gaseous Si(vinyl)F, name: fluoro(vinyl)silicon by B2GP-PLYP-D3(BJ)//ωB97X-D3(BJ) (remark: not checked against measurements) => vertical ionisation energy (VIE) 9.01 eV, adiabatic IP 8.63 eV, E(neutral) − E(anion) with both at the neutral equilibrium geometry 0.40 eV, AEA 0.67 eV, vertical electron detachment energy of the anion 0.79 eV
gaseous Ga(O)Me, name: methyloxogallium by B2GP-PLYP-D3(BJ)//ωB97X-D3(BJ) (remark: not checked against measurements) => vertical ionisation energy (VIE) 9.67 eV, adiabatic IP 9.38 eV, AEA 0.47 eV, vertical electron detachment energy of the anion 1.31 eV
gaseous BH(NH2)2, name: diaminoborane by ωB97M-V//ωB97X-D3(BJ) => vertical ionisation energy (VIE) 9.44 eV
gaseous Rh(PH3), name: (phosphine)rhodium by B2GP-PLYP-D3(BJ)//ωB97X-D3(BJ) (remark: not checked against measurements) => vertical ionisation energy (VIE) 7.15 eV, adiabatic IP 6.97 eV, E(neutral) − E(anion) with both at the neutral equilibrium geometry 0.26 eV
gaseous TiCl4(NCMe), name: (acetonitrile)tetrachlorotitanium by B2GP-PLYP-D3(BJ)//ωB97X-D3(BJ) (remark: not checked against measurements) => vertical ionisation energy (VIE) 10.48 eV, adiabatic IP 9.48 eV, E(neutral) − E(anion) with both at the neutral equilibrium geometry 1.70 eV, adiabatic electron affinity (anion is a weakly bound complex of fragments) 2.67 eV, VDE of the anion (dissociated into weakly bound fragments) 3.41 eV
gaseous WS, name: tungsten monosulfide by ωB97M-V//ωB97X-D3(BJ) (remark: not checked against measurements; includes a large, rough spin-orbit shift; a ground state's spin is unsure) => vertical ionisation energy (VIE) 7.65 eV, adiabatic IP 7.64 eV
gaseous SbPhCl2, name: dichloro(phenyl)antimony by B2GP-PLYP-D3(BJ)//ωB97X-D3(BJ) (remark: not checked against measurements) => vertical ionisation energy (VIE) 9.50 eV, adiabatic IP 8.94 eV, E(neutral) − E(anion) with both at the neutral equilibrium geometry 0.31 eV, AEA 1.68 eV, vertical electron detachment energy of the anion 3.21 eV
gaseous Hf(OMe)4, name: tetramethoxohafnium by PBE0-D3(BJ)//ωB97X-D3(BJ) (remark: not checked against measurements) => vertical ionisation energy (VIE) 9.04 eV, adiabatic IP 8.94 eV